Task: estimate the HSE06 hybrid DFT result for an As dangling bond (backed by two Ga) with Se in place of the As near the interface of Al2O3 on As-terminated GaAs(001) (0.7 Å into the GaAs from its upper (001) interface with Al2O3, arsenic-terminated (interface 1)) (remark: one site in one model; not checked against measurements).
Answer: passivation reaction energy (negative if exothermic) exchanging atoms with trigonal Se and grey As (Fermi level at mid-gap of GaAs) -0.99 eV